compound & space group & functional & result \\
\hline
Mg$_3$AgIn & Pm-3m & r2SCAN & average net Bader charge per Mg atom 1.42 e; average net Bader charge per Ag atom -2.26 e; average net Bader charge per In atom -2.00 e \\
Zr$_2$RhGa & P2$_1$/m & r2SCAN & 4p orbital population per Ga atom (occupied states) 2.5; normalized first moment of the occupied Ga 4p projected density of states about E$_F$ -2.40 eV \\
Sr$_4$LaMg$_5$ & P4/mmm & r2SCAN & Sr 4d PDOS at E$_F$ (states/eV/Sr atom) 0.98; La 5d PDOS at E$_F$ (states/eV/La atom) 1.21; La 4f PDOS at E$_F$ (states/eV/La atom) 0.14 \\
Ca$_2$(C$_2$O$_4$)Cl$_2$·2H$_2$O & C2/m & HSE06 & calculated E$_g$ 5.26 eV \\